Mn2FeInN (No. 123) by r2SCAN meta-GGA -> bulk modulus 121 GPa
Sc6P3SeS2 (No. 12) by r2SCAN meta-GGA -> resistivity times mean free path along worst axis 20.7 ×10⁻¹⁶ Ω m²
Sr2Ca6Au (No. 225) by r2SCAN meta-GGA -> unscreened plasma energy of free electrons 3.20 eV, lowest plasmon 4.07 eV, width of clear window above plasmon 0.04 eV, plasmonic quality −ε1/ε2 at 633 nm 1.4, sunlight absorbed by an opaque piece 31 %, daylight through a 10 nm film 58 %
CrRu3 (No. 194) by r2SCAN meta-GGA -> interband ε2 (0.5 eV) 126, interband ε2 (0.75 eV) 67, interband ε2 (1 eV) 39, interband ε2 (1.25 eV) 36, interband ε2 (1.5 eV) 41, interband ε2 (2 eV) 57
Ca3Zn4In2 (C2/m) by r2SCAN meta-GGA (remark: metallic, and in good metals electrons carry most of the heat) -> bulk over shear modulus 1.52, longitudinal sound speed 4.20 km/s, transverse sound speed 2.49 km/s, mean sound speed 2.76 km/s, Debye temperature 289 K, minimum lattice thermal conductivity 0.63 W/(m K)
Y4TiSi2O9F6 (Cmcm) by r2SCAN meta-GGA -> bulk modulus 138 GPa
HfTiAgAu (No. 99) by r2SCAN meta-GGA -> electrons per atom (filled shells, Au 5d) 9.5, band centre from the Fermi level (filled shells, Au 5d) -5.31 eV
Rb2PbP4O12 (No. 82) by r2SCAN meta-GGA -> electron mass (in the ab plane) 2.5 m_e, electron mass (along c) 1.2 m_e